Simulation summary

crystal & space group & case & method & remark & result \\
\hline
beta-Si3N4 & P63/m & C on N's site, in its lowest form at each charge & HSE06 & the supercell may bias an open shell's anisotropy; not checked against measurements & ΔE$_f$ (q = 0) at a hydrostatic volume change ΔV/V$_0$ = -1.5% 100 meV; ΔE$_f$ (q = 0) at a hydrostatic volume change ΔV/V$_0$ = +1.5% -99 meV; strain-induced shift in formation energy under -2% in-plane biaxial strain on (001), charge state q = 0 354 meV; strain-induced shift in formation energy under +2% in-plane biaxial strain on (001), charge state q = 0 -365 meV; E$_{form}$(ε = -1%) − E$_{form}$(ε = 0), uniaxial σ ∥ [100], q = 0, lowest-energy orientation 51 meV; E$_{form}$(ε = +1%) − E$_{form}$(ε = 0), uniaxial σ ∥ [100], q = 0, lowest-energy orientation -53 meV \\
Si-doped tetragonal HfO$_2$ (P42/nmc) with 12.5% of the cation sites substituted & - & relaxed lattice parameters and positions (zero stress), one Hf$_{28}$Si$_4$O$_{64}$ SQS, no configurational averaging & r2SCAN & not checked against measurements; the tetragonal cell is distorted, and is tetragonal only on average; the cell is held, and may deform if free & average high-frequency dielectric constant ε$_∞$ 4.49 \\
the aqueous cleavage of the Ge-O bond of Ge(OH)2F-OSiH3 (a cluster model of SiGe's oxide) by HF with H3O⁺ & - & 3 further explicit waters, etchant at 1 mol/L, its parts already together, associative path & r²SCAN-D4/SMD//B3LYP-D4 & this method missed its lab check & G$_{rel}$ of the 4th intermediate (adduct, 25 °C, separated reactants as reference) 5.1 kJ mol⁻¹; ΔG(INT5, adduct) at 25 °C relative to separated reactants 10.0 kJ mol⁻¹; ΔG(isolated reactants → TS6) at 25 °C with the Ge-O bond breaking in TS6 33.3 kJ mol⁻¹; G(product complex) − G(separated reactants) at 25 °C 12.3 kJ mol⁻¹ \\
Cl-terminated Si(111) & - & reaction AsH3(g) + Cl* → AsH2* + HCl(g) (exchange with a surface group; the two bonds swap partners) at a surface Si atom, cell area 1.15 nm² & r²SCAN+rVV10 & its k-points omit Γ, so the gap may be too wide & energy of the slab's highest occupied state with respect to vacuum prior to reaction -6.01 eV; vacuum-referenced LUMO level of the slab prior to the reaction -4.82 eV; slab HOMO energy vs. vacuum after reaction (any gas-phase product removed) -5.84 eV \\
Ga$_2$O$_3$ in the amorphous phase & - & O atom (neighbours Ga at 1.77 Å (which has 4 O), Ga at 1.94 Å (3 O), Ga at 1.95 Å (6 O); 3.23 Å from the defect) at an O vacancy (charge 0; the missing O was bonded to 3 Ga; nearest metals Ga at 1.7 Å, Ga at 1.9 Å, Ga at 3.1 Å, Ga at 3.2 Å and Ga at 3.7 Å), broadened by 1 eV, energy scale aligned to the experimental peak of ZnO & LAK with a full core hole on r²SCAN geometries & not checked against measurements; a learned potential made the glass; includes a lasting rearrangement of the glass & O K-edge σ$_{abs}$ at peak 1 of 3 0.84 Mb; maximum cross-section σ$_{max}$ of O K-edge absorption peak 2 of 3 1.08 Mb; photoabsorption cross-section σ at the 3rd of 3 O K-edge peaks 0.41 Mb \\
bixbyite In2O3 & Ia-3 & vacancy of O, net spin 0 μB at charge +2 and 1 μB at charge +1 & HSE06 & from an extrapolated curve; such values missed their lab check & relaxation energy in charge state +1, from the equilibrium geometry of charge state +2 0.43 eV; Huang–Rhys factor in charge state +1, starting from the geometry of charge state +2 17 \\
isolated neutral Rb–Tl atom pair & - & projectile: Rb, target: Tl at rest, energy: lab frame, scattering: classical, potential: repulsive part, state: lowest found & scalar-relativistic r²SCAN & not checked against measurements & nuclear contribution to the stopping cross section at 142 eV 329 eV Å²; nuclear contribution to the stopping cross section at 425 eV 621 eV Å²; nuclear contribution to the stopping cross section at 1418 eV 1180 eV Å²; nuclear contribution to the stopping cross section at 4255 eV 1930 eV Å² \\
4H-silicon carbide & - & complex formed by a vacant Si site and a P-on-C substitution, at the hexagonal C site and the quasi-cubic Si site, total magnetic moment 1 μB (charge -2) and 0 μB (charge -3), metastable state of charge -3 & HSE06 & the same atoms are lower as another defect; such barriers missed their lab check, and real ones can be far lower & classical activation energy for electron capture at charge -2, from the CC diagram 0.00 eV; Marcus electron-capture barrier, q = -2 0.00 eV \\
gaseous HCOF⁻ & - & doublet, anion of: formyl fluoride & ωB97X-D3(BJ) & the ion is at best metastable & net Hirshfeld spin population at the H site 0.09; net Hirshfeld spin population at the F site 0.07 \\
gaseous IrMeCl3 & - & name: trichloro(methyl)iridium & ωB97M-V//ωB97X-D3(BJ) & - & Ir 5d component of the MO emptied upon vertical ionization 58 %; Cl 3p component of the MO emptied upon vertical ionization 39 %; RMS radius of the vertically ionized orbital 1.8 Å \\
the reaction CCCC* → 2 C2* on Si-terminated CoSi2(111) & - & - & harmonic transition-state theory on optB88-vdW//rev-vdW-DF2 & the same calculation in rev-vdW-DF2 missed its lab check on barriers; the surface itself rearranges & log₁₀ of the forward rate constant k$_f$ (s⁻¹) at 200 °C 8.0; log₁₀ of the forward rate constant k$_f$ (s⁻¹) at 300 °C 9.0; log₁₀ of the forward rate constant k$_f$ (s⁻¹) at 400 °C 9.7; log10 k$_b$ (s⁻¹ per site, unit coverages) at 300 °C 9.5 \\
gaseous GeCl2(NH2)2⁺ & - & doublet, cation of: diaminodichlorogermane & ωB97X-D3(BJ) & - & q$_{Hirshfeld}$(Ge) 0.57 e; Hirshfeld atomic charge of each Cl 0.00 e; Hirshfeld charge on each NH2 ligand 0.22 e; net Hirshfeld spin population at the Ge site 0.01; Hirshfeld spin population on each Cl atom 0.00; net Hirshfeld spin per NH2 fragment 0.50 \\
the gas-phase reaction Hf(CH3)2Cp2 + Si(NH2)4 → Hf(NHSi(NH2)3)(CH3)Cp2 + CH4 & - & second reactant: a molecular model of an amino group; surface modeled: silicon nitride & transition-state theory with Eckart tunneling on ωB97M-V//ωB97X-D3(BJ) & not checked against measurements & log10 of the fraction of collisions leading to reaction at 100 °C (high-pressure limit) -15.8; log10 of the fraction of collisions leading to reaction at 200 °C (high-pressure limit) -14.1; log10 of the fraction of collisions leading to reaction at 300 °C (high-pressure limit) -13.0; log10 of the fraction of collisions leading to reaction at 400 °C (high-pressure limit) -12.2 \\
As diffusion within the Σ5 symmetric tilt grain boundary with (310) boundary plane and [001] tilt axis in fcc Cu & - & - & PBEsol & the same calculation in r2SCAN missed its lab check & solute segregation energy from the preferred site in bulk copper (negative for binding) -0.60 eV \\
wurtzite ZnO & P63mc & N on O's site next to a vacancy of O, in its lowest form at each charge & HSE06 & not checked against measurements & charge-state transition level (2+/+) referenced to the VBM 0.58 eV; pressure dependence of the (+2/+1) level above E$_V$, d(E$_T$ − E$_V$)/dP -16 meV/GPa; rate of change with pressure of E$_C$ − E$_T$ for the (+2/+1) level 32 meV/GPa \\
P(OMe)3 adsorbed on α-cristobalite SiO2(101) with 4.9 single silanols per nm² & - & not dissociated, surface concentration 0.61E14 cm-2 & r²SCAN+rVV10 & - & q$_{ads}$ (Bader, net) 0.05 e; vacuum level shift upon adsorption -0.73 eV \\
CCCC* → CCC* + C* on Al-terminated Al$_3$Ti(110) & - & - & rev-vdW-DF2 & the surface itself rearranges & length of the breaking C-C bond at the TS 2.05 Å; magnitude of the TS imaginary frequency with the slab atoms held fixed 269 1/cm; net Bader charge of the adsorbate at the transition state -4.68 e; ΔE$_{ZPE}$‡ for the forward reaction -0.04 eV \\
protonolysis reaction IrCl(CO)$_3$(g) + HCOOH(g) → Ir(HCOO)(CO)$_3$(g) + HCl(g) & - & - & collision-limit rate theory on PBE0-D3(BJ)//ωB97X-D3(BJ) & the same calculation in ωB97M-V missed its lab check on rates; no saddle was found, and the real rate may be far lower; a second search found a slower path, over a saddle & base-10 logarithm of an upper limit to the limiting high-pressure rate constant k$_∞$ in cm³ molecule⁻¹ s⁻¹ at 100 °C -17.1; base-10 logarithm of an upper limit to the limiting high-pressure rate constant k$_∞$ in cm³ molecule⁻¹ s⁻¹ at 200 °C -15.7; base-10 logarithm of an upper limit to the limiting high-pressure rate constant k$_∞$ in cm³ molecule⁻¹ s⁻¹ at 300 °C -14.8; base-10 logarithm of an upper limit to the limiting high-pressure rate constant k$_∞$ in cm³ molecule⁻¹ s⁻¹ at 400 °C -14.1 \\
the reaction POF3* → PF3* + O* on Ru(0001) & - & - & harmonic transition-state theory on RPBE//rev-vdW-DF2 & - & log₁₀ of the forward rate constant k$_f$ (s⁻¹) at 200 °C 12.6; log₁₀ of the forward rate constant k$_f$ (s⁻¹) at 300 °C 12.7; log₁₀ of the forward rate constant k$_f$ (s⁻¹) at 400 °C 12.7; log10 k$_b$ (s⁻¹ per site, unit coverages) at 300 °C 2.1; log10 of the probability of reaction per surface impingement from the gas at 300 °C -4.2 \\
(0001)-oriented α-Al$_2$O$_3$ with a hydroxylated surface, 15.3 bridge-bonded OH per nm² & - & reaction O-H* + O-ZnEt* → (O)2Zn* + C2H6 (later ligand exchange; following O-H* + ZnEt2 → O-ZnEt* + C2H6; the grafted Zn is bonded to one O and two OH of the surface), 1.37 nm² supercell & RPBE//r²SCAN+rVV10 & r2SCAN+rVV10 missed its lab check on barriers & ΔE‡ 1.70 eV; reverse reaction barrier relative to the adsorbed product state 1.32 eV \\
pseudomorphic Ni/Ir(100) & - & - & PBEsol & the same calculation in r2SCAN+rVV10 missed its lab check on wetting & incremental formation energy per atom of layer 1 vs. unstrained bulk metal (negative values indicate wetting) -0.33 eV; ΔE per atom for adding monolayer 2 from unstrained bulk metal 0.24 eV; ΔE per atom for adding monolayer 3 from unstrained bulk metal 0.06 eV; Δγ = (E$_{ML}$/sub − E$_{sub}$ − N E$_{bulk}$)/A -0.72 J m⁻²; binding energy per atom of the first monolayer relative to free atoms (positive = bound) 5.79 eV; burial energy per atom of the first monolayer, below the substrate's top layer 0.53 eV \\
amorphous In-Ga-O with In:Ga = 3:1 & - & In atom (bonded to 5 O at 2.05 to 2.24 Å) (the lower in coupling of 2 such), defect-free quenched configuration #3 & LAK on r²SCAN geometries & such values missed their lab check, which had only other elements; a learned potential made the glass & ¹¹⁵In NMR quadrupolar coupling parameter C_Q 98 MHz \\
substitutional thallium on an palladium site in a-Pd$_{78}$Cu$_6$Si$_{16}$ & - & mean value over the sites sampled & PBEsol on r²SCAN geometries & the same calculation in r2SCAN missed its lab check; a learned potential made the glass; only 2 sites gave a value; sites were chosen for an easy hop of the host's atom & Q − Q$_{self}$ for the vacancy hop, with Pd as the self-diffusing atom (barrier difference less binding) -0.35 eV \\
O2 adsorbed on Al/Ir-terminated IrAl(110) & - & - & optB88-vdW//rev-vdW-DF2 & the same calculation in rev-vdW-DF2 missed its lab check; some starts fell apart, so it may be short-lived & adsorption energy (negative values indicate binding) -1.38 eV; formation energy relative to H$_2$O(g) and H$_2$(g) 3.39 eV \\